Calculated properties

At the CCSD(T)//ωB97X-D3(BJ) level, the gas-phase dissociative electron attachment e⁻ + P(NHMe)3 → P(NHMe)2 + NHMe⁻ (remark: not checked against measurements) shows an E$_{th}$ (thermochemical, 0 K) of 2.87 eV. At the ωB97M-V//ωB97X-D3(BJ) level, the gas-phase dissociative ionization e⁻ + IrCp(vtms) → IrCp⁺ + SiMe3(vinyl) + 2 e⁻ (vtms: vinyltrimethylsilane) (remark: not checked against measurements) shows an E$_{th}$ (thermochemical, 0 K) of 9.78 eV. At the CCSD(T)//ωB97X-D3(BJ) level, the gas-phase ionizing electron–CF$_{3}$CHFCF$_{3}$ collision yielding F + CF$_{3}$CHCF$_{3}$⁺ + 2e with the ion in a rearranged structure (parent molecule: 1,1,1,2,3,3,3-heptafluoropropane) shows an E$_{th}$ (thermochemical, 0 K) of 14.05 eV. According to CCSD(T)//ωB97X-D3(BJ), the gas-phase ion-pair formation e⁻ + Hf(EtCp) → Hf⁺ + EtCp⁻ + e⁻ (remark: not checked against measurements; spin-contaminated; an atom's spin-orbit lowering may be too small) has an E$_{th}$ (thermochemical, 0 K) of 9.06 eV. According to CCSD(T)//ωB97X-D3(BJ), the gas-phase dissociative ionization e⁻ + GeMe3Et → GeMe3 + C2H5⁺ + 2 e⁻ (remark: not checked against measurements) has an E$_{th}$ (thermochemical, 0 K) of 11.44 eV. According to ωB97M-V//ωB97X-D3(BJ), the gas-phase ion-pair formation e⁻ + SeCl(NHtBu) → SeCl⁻ + NHtBu⁺ (rearranged) + e⁻ (remark: not checked against measurements) has an E$_{th}$ (thermochemical, 0 K) of 5.03 eV. At the ωB97M-V//ωB97X-D3(BJ) level, the gas-phase dissociative electron attachment e⁻ + NbCl5(NMe3) → NbCl5⁻ + NMe3 (remark: not checked against measurements) shows an E$_{th}$ (thermochemical, 0 K) of -2.45 eV. According to ωB97M-V//ωB97X-D3(BJ), the CO-loss channel of dissociative electron attachment to gaseous Mo(CO)(PH3), with Mo(PH3)⁻ formed as loosely held pieces (remark: not checked against measurements; a ground state's spin is unsure; the neutral has a lower form) has an E$_{th}$ (thermochemical, 0 K) of 0.57 eV. According to r2SCAN-D4//ωB97X-D3(BJ), the gas-phase dissociative ionization e⁻ + Si(OMe)3(dmp) → Si(OMe)3 + dmp⁺ (rearranged) + 2 e⁻ (dmp: 3-dimethylaminopropyl) (remark: not checked against measurements) has an E$_{th}$ (thermochemical, 0 K) of 8.79 eV. According to PBE0-D3(BJ)//ωB97X-D3(BJ), the gas-phase dissociative electron attachment e⁻ + Fe(CO)4(PMe3) → Fe(CO)4⁻ + PMe3 (remark: not checked against measurements; the double hybrid and the other functionals disagree) has an E$_{th}$ (thermochemical, 0 K) of -0.10 eV. According to ωB97M-V//ωB97X-D3(BJ), the dissociative ionization of GeH$_{3}$(hmds) in the gas phase forming the GeH$_{3}$⁺ fragment ion, neutral bis(trimethylsilyl)amido and 2 electrons (hmds: bis(trimethylsilyl)amido) (remark: not checked against measurements) has an E$_{th}$ (thermochemical, 0 K) of 11.67 eV. At the r2SCAN-D4//ωB97X-D3(BJ) level, the gas-phase dissociative ionization e⁻ + Ti(NHtBu)(OMe)3 → Ti(NHtBu)(OMe)2 + OCH3⁺ (rearranged) + 2 e⁻ (remark: not checked against measurements) shows an E$_{th}$ (thermochemical, 0 K) of 11.55 eV. At the r2SCAN-D4//ωB97X-D3(BJ) level, the gas-phase dissociative electron attachment e⁻ + ScCl3(thf) → ScCl2(thf)⁻ (as loosely held pieces) + Cl (thf: tetrahydrofuran) (remark: not checked against measurements) shows an E$_{th}$ (thermochemical, 0 K) of 5.22 eV. According to CCSD(T)//ωB97X-D3(BJ), the gas-phase dissociative electron attachment e⁻ + SnCl2(OEt) → SnCl2 + OEt⁻ (remark: not checked against measurements) has an E$_{th}$ (thermochemical, 0 K) of -0.28 eV. At the PBE0-D3(BJ)//ωB97X-D3(BJ) level, the gas-phase dissociative ionization e⁻ + ScCl3(NMe3) → ScCl3⁺ + NMe3 + 2 e⁻ (remark: not checked against measurements) shows an E$_{th}$ (thermochemical, 0 K) of 12.55 eV. According to PBE0-D3(BJ)//ωB97X-D3(BJ), the gas-phase dissociative ionization e⁻ + SbH2(NMe2) → SbH2 + NMe2⁺ (rearranged) + 2 e⁻ (remark: not checked against measurements) has an E$_{th}$ (thermochemical, 0 K) of 7.82 eV. According to r2SCAN-D4//ωB97X-D3(BJ), the gas-phase dissociative ionization e⁻ + WCl$_{5}$(thf) → WCl$_{4}$(thf)⁺ + Cl + 2 e⁻ (thf: tetrahydrofuran) (remark: not checked against measurements) has an E$_{th}$ (thermochemical, 0 K) of 10.04 eV. According to ωB97M-V//ωB97X-D3(BJ), the gas-phase ion-pair formation e⁻ + ScPhCl2 → ScPhCl⁺ + Cl⁻ + e⁻ (remark: not checked against measurements) has an E$_{th}$ (thermochemical, 0 K) of 7.80 eV. According to CCSD(T)//ωB97X-D3(BJ), the gas-phase reaction e + ZrCl$_{4}$(CO) → ZrCl$_{3}$(CO) + Cl⁺ + 2e (remark: not checked against measurements) has an E$_{th}$ (thermochemical, 0 K) of 17.51 eV. At the ωB97M-V//ωB97X-D3(BJ) level, the gas-phase dissociative electron attachment e⁻ + SbMe2(NEt2) → SbMe2 + NEt2⁻ (remark: not checked against measurements) shows an E$_{th}$ (thermochemical, 0 K) of 1.51 eV. At the CCSD(T)//ωB97X-D3(BJ) level, the gas-phase ion-pair formation e⁻ + SnCl3(OEt) → SnCl2(OEt)⁺ + Cl⁻ + e⁻ (remark: not checked against measurements) shows an E$_{th}$ (thermochemical, 0 K) of 8.27 eV. According to B2GP-PLYP-D3(BJ)//ωB97X-D3(BJ), the gas-phase dissociative electron attachment e⁻ + SiCl3(hfac) → SiCl3⁻ + hfac (hfac: hexafluoroacetylacetonato) (remark: not checked against measurements) has an E$_{th}$ (thermochemical, 0 K) of 1.52 eV. At the r2SCAN-D4//ωB97X-D3(BJ) level, the gas-phase dissociative ionization e⁻ + W(O)Et4 → WEt4⁺ (rearranged) + O + 2 e⁻ (remark: not checked against measurements) shows an E$_{th}$ (thermochemical, 0 K) of 12.60 eV. According to B2GP-PLYP-D3(BJ)//ωB97X-D3(BJ), the gas-phase ion-pair formation e⁻ + SbH2(OtBu) → SbH2⁻ + OtBu⁺ (rearranged) + e⁻ (remark: not checked against measurements) has an E$_{th}$ (thermochemical, 0 K) of 7.36 eV.